[DFT-PBEsol] Al5InN6 (P4/mmm, #123): average electron effective mass = 0.40 mₑ
[WC] Cd2SSe (R3m, #160): average electron effective mass = 0.07 mₑ